Calculated properties

| Formula | Symmetry | Theory | Remark | Calculated band gap Eg [eV] |
|---|---|---|---|---|
| ordered CdS0.5Se0.25Te0.25 | No. 6 | DFT-LDA | doubtful: the gap is so narrow that the bands may be crossed or inverted | 0.0 |